First-principles data

Crystal & Symmetry & Case & Functional & Remark & Result \\
\hline
Cd6Se5Te & Cm & +1.6% biaxial strain in the (100) plane, other dimensions held & DFT (PBEsol) & - & harmonic mean of the directional hole effective masses 0.183 m0 \\
CaMgCl$_{4}$ & C2/m, #12 & C2/m chemical order, 50% hetero-pairs & PBE+D3(BJ) & - & harmonic mean of the directional hole effective masses 1.337 m0; polycrystalline shear modulus in the Voigt-Reuss-Hill approximation 10.44 GPa; VRH-averaged elastic modulus E 26.42 GPa; maximum phonon frequency at Γ (simulation cell) 341.7 cm⁻¹; energy relative to the P$\bar{3}$m1 ordering -10.55 meV atom⁻¹ \\
Ba2ScTaO6 & Pmm2 & - & SCAN & doubtful & harmonic mean of the directional hole effective masses 1.682 m0 \\
CdZn3S3Se & P3m1 & - & PBE+D3(BJ) & - & harmonic mean of the directional hole effective masses 0.347 m0 \\
cubic RbPbI$_{3}$ & - & constrained to the CsPbI$_{3}$ lattice & DFT (r2SCAN) & - & harmonic mean of the directional hole effective masses 0.155 m0 \\
Cd6TeS3Se2 & Cm & +1% biaxial strain in the (001) plane & DFT (r2SCAN) & doubtful & harmonic mean of the directional hole effective masses 0.369 m0 \\
SrSnS2 & P21/c & - & DFT (PBEsol) & - & harmonic mean of the directional hole effective masses 0.220 m0; polycrystalline shear modulus in the Voigt-Reuss-Hill approximation 19.19 GPa; VRH-averaged elastic modulus E 48.95 GPa; maximum phonon frequency at Γ (simulation cell) 263.4 cm⁻¹; isotropic Poisson ratio (VRH) 0.275; longitudinal sound velocity v$_{l}$ (polycrystalline) 3.745 km s⁻¹ \\
alpha-MgH2 & P42/mnm & at 8 GPa & vdW-DF-C09 & - & harmonic mean of the directional hole effective masses 0.910 m0 \\